Simulation summary

1. amorphous-phase InGaZnO4, Ga atom (bonded to 4 O at 1.80 to 1.92 Å), defect-free, melt-quenched sample 2: r2SCAN (remark: such values missed their lab check; a learned potential made the glass) ⁷¹Ga QCC (C_Q) 20.9 MHz, asymmetry parameter η of the electric field gradient tensor 0.49